[harmonic transition-state theory on optB88-vdW//rev-vdW-DF2] step Ru(acac)2(CO)2* → Ru(CH3C(O)CHC(CH2)O)(acac)(CO)2* + H* on an Ru(10-15) slab carrying 4.1 preadsorbed CH3 per nm², 1.69 nm² cell, acac: acetylacetonate (remark: the same calculation in rev-vdW-DF2 missed its lab check on clean surfaces' barriers; any barrier to entering the layer is left out; may be too fast, as any rise to the separated fragments isn't counted): log10 of the reaction probability per collision from the gas (300 °C, if the layer doesn't block it) = 0.0
[LAK on r2SCAN geometries] amorphous InGaZnO4 of low density (5.24 g/cm³), O atom (bonded to 1 Ga and 2 Zn; 3.15 Å from the defect) at an O vacancy with one H 2.8 Å away (charge -1; as H on metal; the missing O was bonded to 2 Ga and 2 Zn; the metals nearest to the vacant site are Ga at 1.5 Å, Ga at 1.6 Å, Zn at 2.5 Å, Zn at 2.8 Å and Ga at 3.6 Å) (remark: such values missed their lab check; a learned potential made the glass; metals trap two of the electrons, and in HSE06 such forms are almost never as stable as charge +1): quadrupole coupling C_Q of ¹⁷O = -3.67 MHz